silanol-terminated SiO2 (α-cristobalite, (101) face) with 4.9 single ≡Si–OH sites per nm², C atom (in C4H10AlO4; bonded to 3 H and O) of the adsorbed product of the step O-AlMe(OiPr)* + O3 → O-Al(OiPr)(OOOMe)* (earlier: AlMe2(OiPr) monomer binds at O-H and loses Me as CH4), surface coverage 0.61 nm⁻²
functional: HSE06 ΔSCF on r2SCAN+rVV10 geometries
remark: not checked against measurements; the product may have lower forms
ΔBE(C 1s) vs. C bonded to 3 H and Al in AlMe2(OiPr)(g): 3.13 eV